First-principles data

DFT-r2SCAN run on LiTi3C2O2 (R-3m, #166), spin-orbit: if heavy finished: electrical resistivity of a square nanowire 8 nm wide at room temperature (r2SCAN, with any SOC correction) = 21.4 μΩ·cm
DFT-r2SCAN run on SrNiH3 (Pm-3m) finished: calculated density = 5.08 g/cm3, energy above the lowest-energy combination of other phases = 28 meV/atom, crystal binding energy relative to isolated atoms = 3.15 eV per atom, N(EF) = 0.18 per eV per atom
r2SCAN+rVV10 run on Cs4HgCdSn2 (C2/m, #12) finished: calculated density = 5.02 g/cm3, energy above the lowest-energy combination of other phases = 1 meV/atom, crystal binding energy relative to isolated atoms = 1.85 eV per atom
r2SCANh run on KLiSn2Te3 (P4/nmm) finished: theoretical direct band gap = 0.88 eV, calculated density = 4.81 g/cm3, energy above the lowest-energy combination of other phases = 56 meV/atom
DFT-HSE06 run on SrLaTiN3 (P4/nmm, #129) finished: theoretical bandgap energy = 1.44 eV
DFT-r2SCAN run on LaSc2O4 (Cmcm) finished: r2SCAN resistivity of a square wire of width 8 nm at room temperature = 36.3 μΩ·cm
r2SCAN+rVV10 run on TlLa2I2 (P-3m1, #164) finished: shear elastic modulus = 8 GPa, Young's modulus (Y) = 22 GPa
r2SCANh run on orthorhombic perovskite barium titanate finished: theoretical direct band gap = 4.00 eV, theoretical SOC-corrected band gap = 3.54 eV, calculated density = 5.99 g/cm3, energy above the lowest-energy combination of other phases = -40 meV/atom [experiment: BaTiO3 (P4mm): density 6.02 g/cm³ (300 K); BaTiO3 (tetragonal, P4mm): smallest direct gap 3.13 eV (single crystal, 298 K, from k^2 extrapolation, optical absorption edge), band gap 3.3 eV]
DFT-HSE06 run on ordered CdAs1.5P0.5 (C2, #5) finished: theoretical direct band gap = 1.62 eV
DFT-r2SCAN run on Li16Cu32GaGe3Si12 (I4mm) finished: color coordinate difference a* − b* = 32
r2SCAN+U run on CuBe3AlO5 (P3m1, #156) finished: calculated density = 4.09 g/cm3, energy above the lowest-energy combination of other phases = 12 meV/atom
Boltzmann equation in PET-OMat, on a structure that the potential relaxed and DFT didn't run on V8CO10F8 (P-1, #2), temperature: 300 finished: wave-like tunneling fraction of κL at room temperature from the Boltzmann transport equation with a machine learning potential = 12.82 %, 4-phonon scattering normalised by total scattering for heat-transporting modes at room temperature (phonon Boltzmann equation, MLFF) = 10.0 %, phonon mean-free-path at a normalised accumulated thermal conductivity of 0.5 at room temperature (Peierls–Boltzmann equation, ML interatomic potential) = 14.7 nm, lattice thermal conductivity κa at room temperature (Boltzmann transport, ML potential) = 4.30 W m⁻¹ K⁻¹, lattice thermal conductivity along the b axis at room temperature from the Boltzmann transport equation with a machine-learning potential = 4.15 W m⁻¹ K⁻¹, κL,c(300 K) from MLIP + phonon BTE = 12.55 W m⁻¹ K⁻¹
DFT-r2SCAN run on CuVF4 (P21/c) finished: theoretical bandgap energy = 0.00 eV
DFT-HSE06 run on BaTi2SnO6 (R3m, #160) finished: theoretical bandgap energy = 2.66 eV
DFT-HSE06 run on CsInAs4 (C2, #5) finished: theoretical bandgap energy = 1.71 eV
DFT-r2SCAN run on MgAl4Te7(001) surface (P21, #4) finished: surface formation energy = 0.20 J/m^2